## Y2Rh2Au (P4/mbm)
PET-OMat-S (machine-learned potential) results
heat of formation: -0.80 eV per atom

## TiNiSnS3 (P21/m), sheet, 1 layer
PET-OMat-S (machine-learned potential) results
remark: doubtful: it includes the strain energy of another functional's geometry
heat of formation: -0.74 eV per atom